DFT results

Within HSE06 hybrid DFT, In_Pd in Fe2RhPd (P4/mmm) (site fraction 1/8) (remark: doubtful: it includes the strain energy of another functional's geometry) is found to have a ΔE_sub of 1.14 eV. Within DFT-LDA, neutral V_S (site 1 of 2) in ordered CdS0.75Te0.25 (P-4m2) (32-atom simulation cell, with respect to the elemental phases) (remark: doubtful: it includes the strain energy of another functional's geometry) is found to have an energy of formation of 3.21 eV. PrSF (P4/nmm) was studied in PBEsol+SOC, where its magnetic moment equals 0.65 Bohr magnetons per atom. Within DFT (PBEsol), Sb_Cd (next to 3 S and 1 Te) in Cd2Zn4S3Te3 (P3m1) (site fraction 1/8) (remark: doubtful: the moment doesn't fit the electron count, so bands are partly filled on this k-mesh) is found to have a total magnetization of the cell of 0.778 μB and a maximum spin magnetic moment on a single atom of 0.217 μB.